Computed values

formula, case, method, remark, result
gaseous AlBr3(SMe2), name: tribromo(dimethyl sulfide)aluminium, ωB97X-D3(BJ), -, ∠(Br–Al–S)_max 103 °
"BCl3 adsorbed on hydroxylated α-Al2O3(0001), with 15.3 bridging OH per nm²", "coverage 0.73 per nm², intact", HSE06-D3//r2SCAN+rVV10, not checked against measurements; a bond of the surface opens, "electronic adsorption energy ΔE_ads, exothermic negative -1.65 eV"